Computed values

HSE06 predicts that MgCd2HgTe4 (magnesium cadmium mercury telluride) (#6) (at 4 GPa) has a unit-cell edge length a of 7.749 angstrom, a b-axis lattice constant of 4.515 angstrom, a c lattice constant of 7.770 angstrom, a theoretical density of 6.207 g/cm^3, a mean nearest-neighbor separation of 2.739 angstrom and a shortest Hg–neighbor distance in the first coordination shell of 2.765 angstrom.